Simulation summary

Calculations on Cd2ZnWO6 [P21/c] (+3% shear strain between [001] and [010]) with HSE06 yield a computed lowest direct bandgap of 3.986 eV, a strain energy E$_s$ of 1.996 meV per atom and a σ$_{shear}$ of 1.838 GPa.